Simulation summary

InAlN₂ (space group Pna2₁, orthorhombic)
functional: r2SCAN+rVV10
formation energy: -0.90 eV/atom

Sc₇Ru₂Te₂ (space group Imm2, orthorhombic)
functional: r²SCAN
formation energy: -0.75 eV/atom

B20 MnSi
functional: optB86b-vdW
formation energy: -0.46 eV/atom
measured: formation enthalpy -60.7 kJ/mol (298 K)

Sr₃Ni₄Cu₂P₆ (space group Immm, orthorhombic)
functional: r²SCAN
formation energy: -0.78 eV/atom

γ-Na₂BeF₄
functional: r2SCAN+rVV10
formation energy: -3.27 eV/atom

ν-NdBO₃
functional: r²SCAN
formation energy: -3.29 eV/atom

BeCdGe₂P₄ (space group I4̄, tetragonal)
functional: r2SCAN+rVV10
formation energy: -0.21 eV/atom

LiNbO3-type MgSnO₃
functional: r2SCANh
formation energy: -2.31 eV/atom

Li₂SrSiO₄ (space group P3₁21, trigonal)
functional: r²SCAN
formation energy: -2.90 eV/atom

HfZr₃ (space group P6̄m2, hexagonal)
functional: r²SCAN
formation energy: 0.01 eV/atom

perovskite PrGaO₃
functional: r2SCAN+rVV10
formation energy: -2.98 eV/atom

La₄Zn₃Bi₈ (space group I4̄2m, tetragonal)
functional: r²SCAN
formation energy: -0.70 eV/atom

As₄Se₃S₃ (space group P2₁/m, monoclinic)
functional: r2SCAN+rVV10
formation energy: -0.11 eV/atom

double perovskite Ca₂CoTeO₆
functional: r2SCAN+U
formation energy: -2.25 eV/atom

LaAgTl2 (space group I4/mmm)
functional: r²SCAN
formation energy: -0.36 eV/atom

AuCu3-type PuPd₃
functional: r²SCAN
formation energy: -0.71 eV/atom